Computed values

SrBaSi in Pnma, orthorhombic by r2SCAN => bulk modulus 24 GPa
HfInSr2O6 in P21/c, monoclinic by r2SCAN => bulk modulus 137 GPa
Er(ClO4)3·H2O in P-1, triclinic by r2SCAN => bulk modulus 24 GPa
GaCu2Ti3 in P4/mmm, tetragonal by r2SCAN => bulk modulus 131 GPa
Nb4Ta4Mn4MgO24 in P1, triclinic by r2SCAN+U => bulk modulus 141 GPa
Pd4Zr2HfAs4 in Pm, monoclinic by r2SCAN => bulk modulus 134 GPa
InCuPdBa in R3m, rhombohedral by r2SCAN => bulk modulus 51 GPa
titanium trisulfide in P21/m, monoclinic by r2SCAN+rVV10 => bulk modulus 44 GPa
AuBaSbTe3 in P21/m, monoclinic by r2SCAN+rVV10 => bulk modulus 36 GPa
Al4CoCa3O10 in Pca21, orthorhombic by r2SCAN+U => bulk modulus 101 GPa
AlGaRu2 in Fm-3m, cubic by r2SCAN => bulk modulus 226 GPa
CuFe4Mo in F-43m, cubic by r2SCAN => bulk modulus 174 GPa
MnNaSi2O6 in C2/c, monoclinic by r2SCAN+U => bulk modulus 129 GPa
NiFeB in Ima2, orthorhombic by r2SCAN => bulk modulus 251 GPa
CdLuCsTe3 in Cmcm, orthorhombic by r2SCAN+rVV10 => bulk modulus 23 GPa
Zr2HfScO in P4/mmm, tetragonal by r2SCAN => bulk modulus 122 GPa